Simulation summary

1. amorphous SiO2 of ordinary density, built by bond switching, one triplet O2 molecule, at one cell's bottleneck, in a ring of 9 Si and 9 O atoms, centred 1.98 Å from the nearest atom of the undisturbed glass, closest contact O to O 2.49 Å: r2SCAN+rVV10 (remark: this method missed its lab check on average over such films; the glass is a bond-switching model; the search can miss sites where the gas takes an electron or reacts) permeation barrier (highest point on the lowest-barrier path through the glass, relative to the free gas) 0.69 eV, percolation barrier for diffusion through the glass, measured from the deepest site 1.01 eV, ZPE correction to the activation energy of permeation 0.05 eV
2. amorphous organosilica (SiCOH) with a quarter of its siloxane linkages replaced by Si-CH2-Si (represented by Si32C16O48H32), one CH4 molecule, at the bottleneck of one cell, ring of 8 Si, 2 C and 6 O atoms, centered 1.49 Å from the nearest atom of the unperturbed glass, shortest contact H–H 2.07 Å: r2SCAN+rVV10 (remark: not checked against measurements; the glass is a bond-switching model) permeation barrier (highest point on the lowest-barrier path through the glass, relative to the free gas) 0.81 eV, percolation barrier for diffusion through the glass, measured from the deepest site 1.11 eV, ZPE correction to the activation energy of permeation 0.11 eV
3. vitreous Si4O5N2, one CO2 molecule: rev-vdW-DF2 on r2SCAN+rVV10 geometries (remark: not checked against measurements; a learned potential made the glass; for the intact gas, which may also react with the glass) median Ea for permeation (highest transition state on the easiest route through the glass vs. the free gas, n = 5 cells) 1.54 eV, median diffusion activation energy ED (5 cells, maximum along the most favourable pathway through the glass, measured from the most stable site) 1.96 eV
4. OSG network (SiCOH) of composition Si27C18O45H54 with 1.5 silicon atoms per CH3 group, one H2 molecule, at the migration bottleneck of one glass model, inside a ring with 11 Si and 11 O members, centred 1.8 Å from the nearest atom before gas insertion, tightest contact 2.29 Å from guest H to host O: r2SCAN on r2SCAN+rVV10 geometries (remark: not checked against measurements; the glass is a bond-switching model; the top is approximate, as no saddle converged) permeation barrier (highest point on the lowest-barrier path through the glass, relative to the free gas) 0.36 eV, percolation barrier for diffusion through the glass, measured from the deepest site 0.39 eV
5. amorphous carbon hydrogenated to 36 at.% H (model composition C96H54), one H2O molecule, one cell's bottleneck, ring atoms: 24 C, center to nearest atom of undisturbed glass: 1.65 Å, shortest contact: H–C 1.77 Å: PBE0-D3(BJ) on r2SCAN+rVV10 geometries (remark: not checked against measurements; the glass is a bond-switching model; for the intact gas, which may also react with the glass) permeation barrier (highest point on the lowest-barrier path through the glass, relative to the free gas) 0.59 eV, percolation barrier for diffusion through the glass, measured from the deepest site 1.08 eV
6. carbon-doped oxide (SiCOH) with one CH3 for every three Si (amorphous Si30C10O55H30 model), one CO molecule, one amorphous cell, at the diffusion path's bottleneck, nearest atom 1.69 Å from its center in the gas-free matrix, minimum penetrant–matrix distance O–H 2.41 Å: r2SCAN+rVV10 (remark: not checked against measurements; the glass is a bond-switching model) permeation barrier (highest point on the lowest-barrier path through the glass, relative to the free gas) 0.37 eV, ZPE correction to the activation energy of permeation 0.04 eV
7. amorphous ZrO2, one Kr atom, at one cell's bottleneck, in a ring of 5 Zr and 5 O atoms, centred 1.68 Å from the nearest atom of the undisturbed glass, closest contact Kr to O 2.55 Å: r2SCAN on r2SCAN+rVV10 geometries (remark: not checked against measurements; a learned potential made the glass; bonds of the glass change; a lower path may be missing) permeation barrier (highest point on the lowest-barrier path through the glass, relative to the free gas) 6.95 eV, percolation barrier for diffusion through the glass, measured from the deepest site 4.05 eV
8. amorphous SiO2 with one OH group to six Si (modelled as Si36O75H6), one HCl molecule, at one cell's bottleneck, in a ring of 10 Si and 10 O atoms, centred 2.24 Å from the nearest atom of the undisturbed glass, closest contact H to O 2.12 Å: r2SCAN+rVV10 (remark: not checked against measurements; the glass is a bond-switching model) permeation barrier (highest point on the lowest-barrier path through the glass, relative to the free gas) 0.46 eV, percolation barrier for diffusion through the glass, measured from the deepest site 0.93 eV, ZPE correction to the activation energy of permeation 0.06 eV
9. a-SiOCN containing 11 at.% H (Si40O40N18C10H14 cell), one H2 molecule, diffusion bottleneck of a single cell, in an Si7N2O5 ring, centered 1.76 Å from the closest atom of the guest-free glass, closest contact d(H–O) = 2.10 Å: PBE0-D3(BJ) on r2SCAN+rVV10 geometries (remark: not checked against measurements; the glass is a bond-switching model) permeation barrier (highest point on the lowest-barrier path through the glass, relative to the free gas) 0.90 eV, percolation barrier for diffusion through the glass, measured from the deepest site 1.06 eV
10. B- and P-doped silica glass with B:P:Si = 3:2:14 (simulated as Si28B6P4O75), one H2O molecule, bottleneck in one cell, ring of 5 Si + 1 B + 1 P + 7 O, center 2.12 Å from the closest atom of the pristine glass, closest contact d(H–O) = 1.91 Å: rev-vdW-DF2 on r2SCAN+rVV10 geometries (remark: not checked against measurements; the glass is a bond-switching model; a lower path may be missing) permeation barrier (highest point on the lowest-barrier path through the glass, relative to the free gas) 0.11 eV, percolation barrier for diffusion through the glass, measured from the deepest site 0.67 eV
11. hydrogenated amorphous silicon carbonitride (SiCN:H) with 21% H (modelled as Si46N32C26H28), one Kr atom, at one cell's bottleneck, in a ring of 8 Si, 4 C and 4 N atoms, centred 1.57 Å from the nearest atom of the undisturbed glass, closest contact Kr to H 2.20 Å: r2SCAN on r2SCAN+rVV10 geometries (remark: not checked against measurements; the glass is a bond-switching model) permeation barrier (highest point on the lowest-barrier path through the glass, relative to the free gas) 2.98 eV, percolation barrier for diffusion through the glass, measured from the deepest site 3.02 eV
12. a-SiC:H with 42 at.% H (modeled as Si40C44H60), one Ne atom, bottleneck site of one supercell, within a ring formed by 12 Si and 12 C atoms, centred 1.52 Å from the closest atom of the undistorted network, shortest contact Ne···H = 1.95 Å: r2SCAN+rVV10 (remark: not checked against measurements; the glass is a bond-switching model) permeation barrier (highest point on the lowest-barrier path through the glass, relative to the free gas) 0.98 eV, percolation barrier for diffusion through the glass, measured from the deepest site 1.02 eV, ZPE correction to the activation energy of permeation 0.03 eV